DFT results

1. D022 hafnium trialuminide: r2SCAN+rVV10 energy of formation -0.42 eV per atom
2. MgNb4O10 (space group P1): r²SCAN volume 11.8 Å³ per atom
3. Ti₂MgCaO₆ (space group P4₂mc, no. 105): r²SCAN density 4.03 g/cm³, cohesive energy 6.34 eV/atom
4. HgAg₂GeTe₄ (space group I4̄2m, no. 121): HSE06 calculated least direct gap 0.23 eV